DFT results

We ran r2SCAN on ScPd$_{2}$Zn$_{3}$ [P6/mmm] and found that its magnitude of C$_{Q}$(Pd) is 6.41 MHz, its highest nuclear quadrupole resonance frequency of palladium is 1.92 MHz, its EFG V$_{zz}$ (Zn) is 6.38 ×10²¹ V/m², its quadrupole asymmetry parameter for zinc is 0.56, its magnitude of C$_{Q}$(Zn) is 18.8 MHz and its highest nuclear quadrupole resonance frequency of zinc is 5.35 MHz. We ran r2SCAN on LaPt2B2C [I4/mmm] and found that its B 2p electron count per atom (filled states) is 2.4, its centre of gravity of the occupied B 2p states with respect to the Fermi energy is -5.53 eV, its C 2p electron count per atom (filled states) is 3.3 and its centre of gravity of the occupied C 2p states with respect to the Fermi energy is -4.54 eV. When Li$_{2}$TlBi$_{3}$S$_{6}$ [C2/m] is calculated with r2SCAN, the effective electron mass at 5° to the [101] direction is 0.16 m_e, the electron mass parallel to the b-axis is 0.27 m_e and the electron effective mass in a direction tilted 21 degrees from the c axis is 0.45 m_e. When Ca$_{2}$MgNi$_{3}$Ge$_{4}$ [P$\bar{4}$m2] is calculated with r2SCAN, the elastic shear modulus is 42.0 GPa, the Young's modulus is 109 GPa, the Poisson ratio is 0.30, the ρ$_{calc}$ is 5.49 g cm⁻³, the bulk modulus B is 90.6 GPa and the universal anisotropy index A^U is 0.24. We ran r2SCAN+U on Mg$_{30}$CrSnO$_{32}$ [P4/mmm] and found that its formation enthalpy is -2.89 eV per atom. When I [Immm] is calculated with r2SCAN+rVV10, the bulk modulus B$_{0}$ is 21 GPa. Experiment gives I (Cmce) a bulk modulus of 7.7 GPa (298 K). We ran r2SCAN on WMo$_{14}$Cr [P4/mmm] and found that its orbital-resolved DOS at E$_{F}$ for W 5d (eV⁻¹ per W atom) is 0.30, its orbital-resolved DOS at E$_{F}$ for Mo 4d (eV⁻¹ per Mo atom) is 0.43 and its orbital-resolved DOS at E$_{F}$ for Cr 3d (eV⁻¹ per Cr atom) is 0.67. We ran r2SCAN shifted to the HSE06 gap on Ag2BiF6 [C2/m] and found that its n$_{∞}$ is 2.39, its ε$_{inf}$ is 5.71, its n at 589 nm is 1.48, its Δn(λ → ∞) is 1.502, its optical birefringence at 589 nm is 0.827 and its threshold energy for direct absorption of 1 per micrometer is 0.82 eV. When NaNiF$_{3}$ [Cmcm] is calculated with r2SCAN+U, the hole mass parallel to the c-axis is 3.1 m_e and the hole eff. mass (a direction) is 17 m_e. We ran r2SCAN on Mn4ZnGeN2 [P-6m2] and found that its Mn–N nearest-neighbor distance is 2.05 Å, its Mn–Ge nearest-neighbor distance is 2.66 Å and its Mn–Zn nearest-neighbor distance is 2.72 Å. We ran r2SCAN+rVV10 on Na$_{3}$EuI$_{6}$ [C2] and found that its distance to the convex hull is 45 meV per atom, its crystal binding energy relative to isolated atoms is 2.87 eV per atom, its ρ$_{calc}$ is 4.30 g cm⁻³ and its energy of formation including the spin-orbit interaction is -1.417 eV per atom. When Hf$_{2}$MnRu [P4/mmm] is calculated with r2SCAN, the orbital-resolved DOS at E$_{F}$ for Hf 5d (eV⁻¹ per Hf atom) is 0.40, the orbital-resolved DOS at E$_{F}$ for Mn 3d (eV⁻¹ per Mn atom) is 1.06 and the orbital-resolved DOS at E$_{F}$ for Ru 4d (eV⁻¹ per Ru atom) is 0.27.